At the PET-OMat-S (machine-learned potential) level, Mg4 S2 Se1 Te1 (P-4m2) shows a c44 of 20.03 GPa.
According to MACE-MPA-0 (machine-learned potential), WC-type ZrS (P-6m2) has a c44 of 124.3 GPa, a Poisson's ratio (Voigt–Reuss–Hill average) of 0.288, a polycrystalline longitudinal elastic wave velocity v_l of 7.465 km s⁻¹, a polycrystalline shear wave velocity of 4.071 km s⁻¹ and an elastic Debye temperature θ_D of 518.5 K.
According to MACE-MPA-0 (machine-learned potential), Sr2NbSnO6 (P4/m) has a c44 of 67.02 GPa, a Poisson's ratio (Voigt–Reuss–Hill average) of 0.263, a polycrystalline longitudinal elastic wave velocity v_l of 6.123 km s⁻¹, a polycrystalline shear wave velocity of 3.472 km s⁻¹ and an elastic Debye temperature θ_D of 479.6 K.
According to PET-OMat-S (machine-learned potential), Al3 As1 P1 Sb1 (P3m1) has a c44 of 31.00 GPa, a Poisson's ratio (Voigt–Reuss–Hill average) of 0.266, an empirically predicted hardness H_V of 5.196 GPa, a polycrystalline longitudinal elastic wave velocity v_l of 5.585 km s⁻¹, a polycrystalline shear wave velocity of 3.153 km s⁻¹ and an elastic Debye temperature θ_D of 358.7 K.
At the MACE-MPA-0 (machine-learned potential) level, TiAgAl (P3m1) shows a c44 of 27.75 GPa, a Poisson's ratio (Voigt–Reuss–Hill average) of 0.373, a polycrystalline longitudinal elastic wave velocity v_l of 4.652 km s⁻¹, a polycrystalline shear wave velocity of 2.093 km s⁻¹ and an elastic Debye temperature θ_D of 272.9 K.
At the MACE-MPA-0 (machine-learned potential) level, Al2 Bi1 Lu1 O6 (P4/mmm) shows a c44 of 128.9 GPa, a Poisson's ratio (Voigt–Reuss–Hill average) of 0.246, a polycrystalline longitudinal elastic wave velocity v_l of 6.368 km s⁻¹, a polycrystalline shear wave velocity of 3.696 km s⁻¹ and an elastic Debye temperature θ_D of 558.7 K.
According to PET-OMat-S (machine-learned potential), B1 Bi1 O4 (I-4) has a c44 of 21.29 GPa, a Poisson's ratio (Voigt–Reuss–Hill average) of 0.252, a polycrystalline longitudinal elastic wave velocity v_l of 2.968 km s⁻¹, a polycrystalline shear wave velocity of 1.709 km s⁻¹ and an elastic Debye temperature θ_D of 230.8 K.
At the PET-OMat-S (machine-learned potential) level, TaMoO4 (P-421m) (remark: doubtful: it relaxed to a cell whose proportions differ from the given one's by over 8%) shows a c44 of 76.54 GPa.